Formula	Symmetry	Method	Result
Hf2TiC2	R-3m	PBEsol	elastic tensor component C33 322.2 GPa; elastic tensor component C44 51.03 GPa; Drude plasma energy ħω_p averaged over directions 3.374 eV; in-plane Drude plasma frequency 3.661 eV; ħω_p,c 2.709 eV; direction-averaged resistivity scaling figure of merit (ρ_0λ) 18.37 10⁻¹⁶ Ω m²
CaRuSn	P4/nmm	HSE06	elastic tensor component C33 84.54 GPa; elastic tensor component C44 20.12 GPa; polycrystalline Poisson's ratio ν (Hill average) 0.254; polycrystalline longitudinal elastic wave velocity v_l 4.241 km/s; aggregate shear-wave velocity V_S 2.436 km/s; Debye temperature from elastic constants 280.0 K
Bi3Sb2S	P-3m1	LDA	elastic tensor component C33 74.30 GPa; elastic tensor component C44 44.58 GPa; polycrystalline Poisson's ratio ν (Hill average) 0.360; polycrystalline longitudinal elastic wave velocity v_l 3.283 km/s; aggregate shear-wave velocity V_S 1.534 km/s; Debye temperature from elastic constants 168.2 K
V4B2SnGe	P-6m2	PBEsol	elastic tensor component C33 264.2 GPa; elastic tensor component C44 147.1 GPa; polycrystalline Poisson's ratio ν (Hill average) 0.268; polycrystalline longitudinal elastic wave velocity v_l 6.613 km/s; aggregate shear-wave velocity V_S 3.722 km/s; Debye temperature from elastic constants 526.9 K
YPd3P	I4mm	HSE06	elastic tensor component C33 205.8 GPa; elastic tensor component C44 47.50 GPa; polycrystalline Poisson's ratio ν (Hill average) 0.368; polycrystalline longitudinal elastic wave velocity v_l 4.729 km/s; aggregate shear-wave velocity V_S 2.160 km/s; Debye temperature from elastic constants 280.6 K
gallium vanadate	I-4	GAM	elastic tensor component C33 38.19 GPa; elastic tensor component C44 5.52 GPa; polycrystalline Poisson's ratio ν (Hill average) 0.147
Ga2AlAsBi2	P3m1	PBEsol	elastic tensor component C33 91.74 GPa; elastic tensor component C44 22.18 GPa; polycrystalline Poisson's ratio ν (Hill average) 0.289; polycrystalline longitudinal elastic wave velocity v_l 3.527 km/s; aggregate shear-wave velocity V_S 1.920 km/s; Debye temperature from elastic constants 208.2 K
Cs4KCuO2S	P4/mmm	PBEsol	elastic tensor component C33 55.16 GPa; elastic tensor component C44 4.96 GPa; polycrystalline Poisson's ratio ν (Hill average) 0.340; polycrystalline longitudinal elastic wave velocity v_l 2.935 km/s; aggregate shear-wave velocity V_S 1.445 km/s; Debye temperature from elastic constants 151.5 K
GaB2Sb3	P3m1	PBEsol	elastic tensor component C33 176.0 GPa; elastic tensor component C44 38.94 GPa; polycrystalline Poisson's ratio ν (Hill average) 0.259; H_V (empirical estimate) 6.766 GPa; polycrystalline longitudinal elastic wave velocity v_l 4.796 km/s; aggregate shear-wave velocity V_S 2.735 km/s
MgZnGeSiP4	I-4	PBEsol	elastic tensor component C33 110.4 GPa; elastic tensor component C44 52.77 GPa; maximum zone-centre vibrational frequency of the computational cell 457.4 1/cm; ΔE_mix vs. I-4 Zn2GeSiP4 and I-4 Mg2GeSiP4 18.06 meV atom⁻¹; polycrystalline Poisson's ratio ν (Hill average) 0.285; polycrystalline longitudinal elastic wave velocity v_l 6.411 km/s
Ti2RhPtGe2	P-6m2	r2SCAN	elastic tensor component C33 251.3 GPa; elastic tensor component C44 38.75 GPa; polycrystalline Poisson's ratio ν (Hill average) 0.353; polycrystalline longitudinal elastic wave velocity v_l 5.162 km/s; aggregate shear-wave velocity V_S 2.460 km/s; Debye temperature from elastic constants 334.3 K
Zr3S3Se2Te	P3m1	HSE06+D3(BJ)	elastic tensor component C33 59.97 GPa; elastic tensor component C44 17.89 GPa; polycrystalline Poisson's ratio ν (Hill average) 0.216
ordered NbGa0.5Al1.5	R-3m	PBEsol	elastic tensor component C33 288.7 GPa; elastic tensor component C44 92.73 GPa; polycrystalline Poisson's ratio ν (Hill average) 0.245; polycrystalline longitudinal elastic wave velocity v_l 6.697 km/s; aggregate shear-wave velocity V_S 3.890 km/s; Debye temperature from elastic constants 516.2 K
ScSb2	I4/mcm	PBEsol	elastic tensor component C33 83.88 GPa; elastic tensor component C44 7.59 GPa; Drude plasma energy ħω_p averaged over directions 4.069 eV; in-plane Drude plasma frequency 3.474 eV; ħω_p,c 5.053 eV; direction-averaged resistivity scaling figure of merit (ρ_0λ) 13.88 10⁻¹⁶ Ω m²
CaIrCoSi2	I-4m2	vdW-DF2	elastic tensor component C33 170.6 GPa; elastic tensor component C44 67.35 GPa; polycrystalline Poisson's ratio ν (Hill average) 0.236; polycrystalline longitudinal elastic wave velocity v_l 5.434 km/s; aggregate shear-wave velocity V_S 3.194 km/s; Debye temperature from elastic constants 408.6 K
NaZr2PTe2	R-3m	PBEsol	elastic tensor component C33 91.06 GPa; elastic tensor component C44 32.82 GPa; polycrystalline Poisson's ratio ν (Hill average) 0.258; polycrystalline longitudinal elastic wave velocity v_l 4.293 km/s; aggregate shear-wave velocity V_S 2.451 km/s; Debye temperature from elastic constants 282.9 K
SnCo3Ge2	P6/mmm	PBEsol	elastic tensor component C33 325.3 GPa; elastic tensor component C44 88.95 GPa; polycrystalline Poisson's ratio ν (Hill average) 0.253; polycrystalline longitudinal elastic wave velocity v_l 5.966 km/s; aggregate shear-wave velocity V_S 3.432 km/s; Debye temperature from elastic constants 469.0 K
SnSi5C6	P-4m2	PBEsol	elastic tensor component C33 347.5 GPa; elastic tensor component C44 198.5 GPa; polycrystalline Poisson's ratio ν (Hill average) 0.192; H_V (empirical estimate) 24.02 GPa; polycrystalline longitudinal elastic wave velocity v_l 10.07 km/s; aggregate shear-wave velocity V_S 6.222 km/s
BaSrZn2Sn2	P-3m1	HSE06	elastic tensor component C33 49.18 GPa; elastic tensor component C44 28.46 GPa; polycrystalline Poisson's ratio ν (Hill average) 0.185; polycrystalline longitudinal elastic wave velocity v_l 3.845 km/s; aggregate shear-wave velocity V_S 2.390 km/s; Debye temperature from elastic constants 252.0 K
Sc3Pb2	R-3m	PBEsol	elastic tensor component C33 92.44 GPa; elastic tensor component C44 33.69 GPa; polycrystalline Poisson's ratio ν (Hill average) 0.294; polycrystalline longitudinal elastic wave velocity v_l 3.567 km/s; aggregate shear-wave velocity V_S 1.926 km/s; Debye temperature from elastic constants 216.4 K
BaMnCoP2	I-4m2	HSE06	elastic tensor component C33 124.3 GPa; elastic tensor component C44 53.47 GPa; polycrystalline Poisson's ratio ν (Hill average) 0.219; polycrystalline longitudinal elastic wave velocity v_l 5.604 km/s; aggregate shear-wave velocity V_S 3.362 km/s; Debye temperature from elastic constants 425.9 K
Pt3Ag2Cu	P-3m1	HSE06	elastic tensor component C33 273.5 GPa; elastic tensor component C44 38.26 GPa; polycrystalline Poisson's ratio ν (Hill average) 0.344; polycrystalline longitudinal elastic wave velocity v_l 4.120 km/s; aggregate shear-wave velocity V_S 2.010 km/s; Debye temperature from elastic constants 271.1 K
Al2SnI6	R3	PBEsol+D3(BJ)	elastic tensor component C33 31.97 GPa; elastic tensor component C44 8.23 GPa; maximum zone-centre vibrational frequency of the computational cell 464.2 1/cm; polycrystalline Poisson's ratio ν (Hill average) 0.313
ordered Ge0.25Si0.75	P-6m2	PBEsol	elastic tensor component C33 201.2 GPa; elastic tensor component C44 46.07 GPa; polycrystalline Poisson's ratio ν (Hill average) 0.226; H_V (empirical estimate) 8.850 GPa; polycrystalline longitudinal elastic wave velocity v_l 7.243 km/s; aggregate shear-wave velocity V_S 4.308 km/s
Ga3NPSb	P3m1	HSEsol	elastic tensor component C33 184.6 GPa; elastic tensor component C44 38.33 GPa; polycrystalline Poisson's ratio ν (Hill average) 0.380; polycrystalline longitudinal elastic wave velocity v_l 4.648 km/s; aggregate shear-wave velocity V_S 2.047 km/s; Debye temperature from elastic constants 256.7 K
Ti2NbV3N6	R3	PBEsol	elastic tensor component C33 737.4 GPa; elastic tensor component C44 242.1 GPa; polycrystalline Poisson's ratio ν (Hill average) 0.224; polycrystalline longitudinal elastic wave velocity v_l 9.737 km/s; aggregate shear-wave velocity V_S 5.809 km/s; Debye temperature from elastic constants 913.1 K
TiRh4Zn2Mg	P4/mmm	PBEsol	elastic tensor component C33 250.0 GPa; elastic tensor component C44 101.4 GPa; polycrystalline Poisson's ratio ν (Hill average) 0.308; polycrystalline longitudinal elastic wave velocity v_l 5.607 km/s; aggregate shear-wave velocity V_S 2.953 km/s; Debye temperature from elastic constants 410.9 K
Cd5HgTe6	P3m1	PBEsol	elastic tensor component C33 70.79 GPa; elastic tensor component C44 11.41 GPa; polycrystalline Poisson's ratio ν (Hill average) 0.350; polycrystalline longitudinal elastic wave velocity v_l 3.103 km/s; aggregate shear-wave velocity V_S 1.489 km/s; Debye temperature from elastic constants 153.5 K
Sc3Pd2Al3Si	P-62m	HSE06	elastic tensor component C33 152.9 GPa; elastic tensor component C44 69.79 GPa; polycrystalline Poisson's ratio ν (Hill average) 0.260; polycrystalline longitudinal elastic wave velocity v_l 6.342 km/s; aggregate shear-wave velocity V_S 3.615 km/s; Debye temperature from elastic constants 459.8 K
MgIn2S4	I-4	PBEsol	elastic tensor component C33 45.25 GPa; elastic tensor component C44 24.00 GPa; maximum zone-centre vibrational frequency of the computational cell 348.6 1/cm; polycrystalline Poisson's ratio ν (Hill average) 0.278; polycrystalline longitudinal elastic wave velocity v_l 3.713 km/s; aggregate shear-wave velocity V_S 2.061 km/s
PtAl6Ge2	P-62m	PBEsol	elastic tensor component C33 155.3 GPa; elastic tensor component C44 45.18 GPa; polycrystalline Poisson's ratio ν (Hill average) 0.280; polycrystalline longitudinal elastic wave velocity v_l 5.376 km/s; aggregate shear-wave velocity V_S 2.970 km/s; Debye temperature from elastic constants 385.2 K
Co3GaAl2	P4/mmm	HSE06	elastic tensor component C33 362.5 GPa; elastic tensor component C44 150.2 GPa; polycrystalline Poisson's ratio ν (Hill average) 0.228; polycrystalline longitudinal elastic wave velocity v_l 7.224 km/s; aggregate shear-wave velocity V_S 4.290 km/s; Debye temperature from elastic constants 632.2 K